Simulation summary

stannite CuZn2GaS4, Ga_Zn center, defect formation energy minimized over growth conditions / r2SCAN with HSE06 band edges (remark: further charges may be stable) / formation energy with Fermi level at valence band top (charge +1): -1.02 eV / formation energy with Fermi level at valence band top (charge -1): 3.96 eV
GeIrSe [P2_1, #4], P_Se center, 2a site at x = 0.34, y = 0.26, z = 0.94, growth conditions giving the lowest defect formation energy / r2SCAN with HSE06 band edges / formation energy with Fermi level at valence band top (charge 0): 1.50 eV / formation energy with Fermi level at valence band top (charge -1): 1.52 eV
3R-WSe2, V_Se center, 3a site at x = 0, y = 0, z = 0.25, growth conditions giving the lowest defect formation energy / r2SCAN+rVV10 with HSE06 band edges / formation energy with Fermi level at valence band top (charge 0): 2.13 eV / formation energy with Fermi level at valence band top (charge -1): 3.23 eV / formation energy with Fermi level at valence band top (charge -2): 4.79 eV
PtS2 [R-3m, #166], V_Pt center, defect formation energy minimized over growth conditions / r2SCAN+rVV10 with HSE06 band edges / formation energy with Fermi level at valence band top (charge +2): 2.16 eV / formation energy with Fermi level at valence band top (charge +1): 2.34 eV / formation energy with Fermi level at valence band top (charge 0): 2.86 eV / formation energy with Fermi level at valence band top (charge -1): 4.10 eV / formation energy with Fermi level at valence band top (charge -2): 5.66 eV / formation energy with Fermi level at valence band top (charge -3): 7.59 eV
SbPS4 [P-1, #2], Mg_Sb center, Wyckoff position 2i (0.14, 0.98, 0.34), at the chemical potential limit that most favours the defect / r2SCAN+rVV10 with HSE06 band edges (remark: further charges may be stable) / formation energy with Fermi level at valence band top (charge +1): 0.64 eV / formation energy with Fermi level at valence band top (charge -1): 1.74 eV
SrAlF5 [P2_1/c, #14], Al_i center, defect formation energy minimized over growth conditions / r2SCAN with HSE06 band edges (remark: further charges may be stable) / formation energy with Fermi level at valence band top (charge +3): -16.03 eV / formation energy with Fermi level at valence band top (charge +2): -8.62 eV / formation energy with Fermi level at valence band top (charge +1): -2.71 eV
Ti2SnO6 [P-31m], Ti vacancy, in the growth that favours it most / r2SCAN with HSE06 band edges (remark: further charges may be stable) / formation energy with Fermi level at valence band top (charge -4): 12.55 eV
AlTaO4 [Pbcn, #60], V_O center, 8d site (0.23, 0.19, 0.08), growth conditions most favorable to the defect / r2SCAN with HSE06 band edges (remark: further charges may be stable) / formation energy with Fermi level at valence band top (charge +2): -5.29 eV / formation energy with Fermi level at valence band top (charge +1): -1.52 eV / formation energy with Fermi level at valence band top (charge 0): 2.60 eV